| formula | system | theory | remark | result |
|---|---|---|---|---|
| Er-doped tetragonal (P42/nmc) Hf0.5Zr0.5O2 with Er on 6.25% of cation sites and compensating vacancies on 1.56% of O sites | in-plane lattice fixed to the polar phase's (001) plane at 0% biaxial strain, most stable orientation of this phase, one Hf15Zr15Er2O63 special quasirandom structure | LDA | the same calculation in r2SCAN+rVV10 missed its lab check; the tetragonal cell is distorted, and is tetragonal only on average; linear only in small fields | mean static permittivity (at fixed strain) 35.8; static permittivity normal to the film (at fixed strain, with its fourfold axis in the film's plane) 39.8; lowest principal static permittivity (at fixed strain) 21.9; middle principal static permittivity (at fixed strain) 36.7; highest principal static permittivity (at fixed strain) 49.0 |
| Ruddlesden-Popper Sr3Ti2O7 with 4 Ca for Sr in 2 formula units | lowest arrangement found, stress-free, space group Cmc21, the ideal Ruddlesden-Popper cell's axes a ≤ b, single domain at 0 K and fixed strain | LDA | the same calculation in r2SCAN+rVV10 missed its lab check; the cell is polar, so this may be a frozen ferroelectric's response | mean static permittivity 56.8; static permittivity along a 71.9; static permittivity along b 71.9; static permittivity along c 26.5 |
| polar orthorhombic (space group No. 29) ZrO2 co-substituted with Gd (12.5% of cation sites) and Si (6.25% of cation sites) plus compensating O-site vacancies (3.12% of O sites) | relaxed lattice parameters and positions (zero stress), one Zr26Gd4Si2O62 SQS, no configurational averaging | r2SCAN+rVV10 | the polar phase is strongly distorted | mean static permittivity (at fixed strain) 34.0; static permittivity along the long axis a (at fixed strain) 22.5; static permittivity along b (at fixed strain) 28.4; static permittivity along the polar axis c (at fixed strain) 51.0 |
| rutile TiO2 | (111) epilayer, in-plane biaxial strain +0.5%, space group C2/m, rutile prototype axes a ≤ b, monodomain, strain clamped, T = 0 K | LDA | the same calculation in r2SCAN+rVV10 missed its lab check; undoped rutile TiO2 comes out much too soft | mean static permittivity 313; static permittivity normal to the film 302; static permittivity along a 245; static permittivity along b 245; static permittivity along c 449 |
| Sc-substituted m-phase Hf0.5Zr0.5O2 (P21/c) with a Sc cation fraction of 6.25% and a compensating O-vacancy fraction of 1.56% | in-plane lattice fixed to the polar phase's (111) plane at +3% biaxial strain, most stable orientation of this phase, one Hf15Zr15Sc2O63 special quasirandom structure | PBEsol | not checked against measurements | mean static permittivity (at fixed strain) 20.6; static permittivity normal to the film (at fixed strain, with its long axis at about 55° to the film's normal, its twofold axis at about 55° to the film's normal and the normal within its obtuse angle) 20.4; mean optical permittivity 5.21; lowest principal static permittivity (at fixed strain) 16.9; middle principal static permittivity (at fixed strain) 21.3; highest principal static permittivity (at fixed strain) 23.5 |
| polar orthorhombic (Pca21) HfO2 with Nd on 6.25% of the cation sites and compensating vacancies on 1.56% of the O sites | (111) film at +2% biaxial strain, one quasi-random Hf30Nd2O63 cell | r²SCAN | not checked against measurements | mean static permittivity (at fixed strain) 26.1; static permittivity normal to the film (at fixed strain) 24.0; mean optical permittivity 4.65; static permittivity along the long axis a (at fixed strain) 21.1; static permittivity along b (at fixed strain) 27.5; static permittivity along the polar axis c (at fixed strain) 29.8 |
| perovskite-phase SrTiO3 with 2 niobium substituted for titanium and 1 strontium vacancy for every 4 formula units | most stable configuration found, fully relaxed, C2 symmetry, pseudocubic a ≤ b ≤ c, clamped single-domain values at 0 K | LDA | the same calculation in r2SCAN+rVV10 missed its lab check; a very soft mode makes the permittivity uncertain along one axis; the cell is polar, so this may be a frozen ferroelectric's response; omits the quantum motion that keeps real SrTiO3 non-polar | mean static permittivity 287; static permittivity along a 520; static permittivity along b 228; static permittivity along c 116 |
| Hf0.5Zr0.5O2 in the tetragonal P42/nmc phase with 3.12% carbon substitution on the cation sublattice | relaxed lattice parameters and positions (zero stress), one Zr16Hf15CO64 SQS, no configurational averaging | r²SCAN | the same calculation in r2SCAN+rVV10 missed its lab check; the tetragonal cell is distorted, and is tetragonal only on average | mean static permittivity (at fixed strain) 34.7; lowest principal static permittivity (at fixed strain) 20.2; middle principal static permittivity (at fixed strain) 36.8; highest principal static permittivity (at fixed strain) 47.2 |